Computed values

We ran PBEsol on trigonal HfMoCN in P3m1, trigonal and found that its density of states within about 0.4 eV of the Fermi energy is 0.363 states/eV per atom.
When a tetragonal LaCu$_2$Ge$_2$(100) slab in I4/mmm, tetragonal (8.5 Å film) is calculated with r2SCAN+rVV10, the density of states within about 0.2 eV of the Fermi energy is 0.480 states/eV per atom.
When trigonal K$_2$Hg$_7$ in P$\bar{3}$m1, trigonal is calculated with optB86b-vdW, the heat of formation is -0.23 eV/atom.
We ran PBE+D3(BJ) on a 2D sheet of rhombohedral BiSbSTe$_2$ in R3m, rhombohedral (1 layer) and found that its m$_e$* is 0.11 m0.